## TaLaMg₂O₆ (R3̄), at 5 GPa
HSE06+BSE results
remark: doubtful
ground-state direct-exciton binding energy: 1.008 eV
photon energy of the first optically allowed exciton resonance: 5.124 eV
strong optical absorption onset E_onset at 10 μm⁻¹: 4.970 eV
R at 589 nm: 12.64 %
RI at 589 nm: 2.103